Calculations on Ga<sub>6</sub>Ba<sub>5</sub> (space group P6<sub>3</sub>/mcm) with r2SCAN yield a formation energy of -0.52 eV per atom.
With r2SCAN, we obtain for Au<sub>6</sub>SrGe<sub>2</sub> (space group P4/mmm) a lightness (L*) of 82, a CIELAB red-green coordinate a* of -3, a CIE 1976 b* coordinate of 1 and a C* value in CIELAB color space of 3.
Calculations on Ba2Ag5Ge3 (space group P-4m2) with r2SCAN yield a lightness (L*) of 81, a CIELAB red-green coordinate a* of -2, a CIE 1976 b* coordinate of 4 and a C* value in CIELAB color space of 5.
Calculations on Ag<sub>2</sub>CO<sub>2</sub>Br<sub>2</sub> (space group C2/m) with r²SCAN+rVV10 yield a m<sub>h</sub>* along a of 1.3 mₑ and an effective mass of holes in the b direction of 3.3 mₑ.